{"compound": "beta-NaFeO2-type ZnGeN2", "system": "(010) facet, 9.7 Å film", "method": "HSE06@PBE", "valence band maximum below the vacuum level [eV]": 6.94}
{"compound": "orthorhombic ordered Ta0.25Nb0.75S2", "space_group": "Cmmm, No. 65", "system": "(100) facet, 12.7 Å film", "method": "GGA-PBEsol", "vacuum work function [eV]": 5.01}